Computed values

PBEsol+DMFT run on TaNi₇As₂ (space group I4/mmm, tetragonal), neutral Ta-on-Ni antisite (12-fold site), 50-atom supercell finished: maximum dynamically screened moment of a d shell in the paramagnetic state = 0.107 Bohr magnetons, maximum short-time (τ = 0) d-shell moment = 1.036 Bohr magnetons